Fe_4 adsorbed on TMS-functionalized α-cristobalite SiO₂(101) (2.4 O-TMS and 2.4 OH groups per nm²), most stable three-dimensional or standing geometry
functional: r2SCAN+rVV10
remark: may include a change of the surface itself; an atom lies within the surface
shortest Fe-Fe distance in the cluster: 2.26 angstrom
minimum distance to surface O atoms: 1.99 angstrom
net Bader charge of the cluster: 0.93 e
net Hirshfeld spin moment of the cluster: 11.9 μ_B
cluster–substrate binding energy excluding the relaxation of the detached cluster (positive = bound): 1.63 eV